Task: estimate the LC-ωPBE-D3(BJ)/SMD//B3LYP-D4 result for the aqueous cleavage of the Ge-Si bond of Ge(SiH3)(OH)2-SiH3 (a cluster model of SiGe) by HF2⁻ (3 further explicit waters, etchant at 1 mol/L, associative path) (remark: this method missed its lab check; the change with temperature is unreliable; ωB97M-V's barriers for Ge and SiGe are far above those from measured etch rates).
Answer: log10 of the Eyring rate per bond in s⁻¹ (80 °C, 1 mol/L of etchant) -10.9

Task: estimate the r2SCAN-D4/SMD//B3LYP-D4 result for the aqueous cleavage of the Si-N bond of Si(NHSiH3)2(NH2)-NHSiH3 (a cluster model of silicon nitride) by F⁻ (3 further explicit waters, etchant at 1 mol/L, associative path) (remark: this method missed its lab check; the change with temperature is unreliable; ωB97M-V's Si-N barriers are far below those from measured etch rates).
Answer: log10 of the Eyring rate per bond in s⁻¹ (80 °C, 1 mol/L of etchant) 0.7

Task: estimate the DLPNO-CCSD(T)/CBS//B3LYP-D4 plus ωB97M-V/SMD solvation result for the aqueous cleavage of the Si-Si bond of SiH2(OH)-SiH2BH3⁻ (a cluster model of boron-doped silicon) by HF (3 further explicit waters, etchant at 1 mol/L, associative path) (remark: this method missed its lab check; the change with temperature is unreliable).
Answer: log10 of the Eyring rate per bond in s⁻¹ (80 °C, 1 mol/L of etchant) -10.0

Q: What does LC-ωPBE-D3(BJ)/SMD//B3LYP-D4 give for the aqueous cleavage of the Si-O bond of Si(OH)3-OSi(OH)3 (a cluster model of SiO2) by water (helped by NH3) (3 further explicit waters, etchant at 1 mol/L, associative path) (remark: this method missed its lab check; the change with temperature is unreliable)?
A: The log10 of the Eyring rate per bond in s⁻¹ (80 °C, 1 mol/L of etchant) is 2.8.

Task: estimate the LC-ωPBE-D3(BJ)/SMD//B3LYP-D4 result for the aqueous cleavage of the Si-H bond of Si(OH)-H on an edge of a ten-atom cage cut from silicon and capped with H, as on a (100) face (a cluster model of silicon) by OH⁻ (3 additional explicit water molecules, 1 M etchant, associative mechanism) (remark: this method missed its lab check; the change with temperature is unreliable).
Answer: log10 of the Eyring rate per bond in s⁻¹ (80 °C, 1 mol/L of etchant) 2.8

Task: estimate the DLPNO-CCSD(T)/CBS//B3LYP-D4 plus ωB97M-V/SMD solvation result for HF$_2$⁻-mediated Si–N bond breaking in the Si(NH$_2$)$_3$-NH$_2$ cluster model of silicon nitride in water (3 additional explicit water molecules, 1 M etchant, associative mechanism) (remark: this method missed its lab check; the change with temperature is unreliable; ωB97M-V's Si-N barriers are far below those from measured etch rates).
Answer: log10 of the Eyring rate per bond in s⁻¹ (80 °C, 1 mol/L of etchant) 5.7

Q: What does PBE0-D3(BJ)/SMD//B3LYP-D4 give for the aqueous cleavage of the Si-O bond of Si(OH)3-OSi(OH)3 (a cluster model of SiO2) by HF2⁻ (no further explicit waters, etchant at 1 mol/L, associative path) (remark: this method missed its lab check; the change with temperature is unreliable; with so few waters the separated reactants lie too high, so the etchant seems too reactive)?
A: The log10 of the Eyring rate per bond in s⁻¹ (80 °C, 1 mol/L of etchant) is 5.8.

Q: What does DLPNO-CCSD(T)/CBS//B3LYP-D4 plus ωB97M-V/SMD solvation give for the aqueous cleavage of the Ge-Si bond of Ge(SiH3)(OH)2-SiH3 (a cluster model of SiGe) by HF (3 further explicit waters, etchant at 1 mol/L, associative path) (remark: this method missed its lab check; the change with temperature is unreliable; ωB97M-V's barriers for Ge and SiGe are far above those from measured etch rates)?
A: The log10 of the Eyring rate per bond in s⁻¹ (80 °C, 1 mol/L of etchant) is -12.9.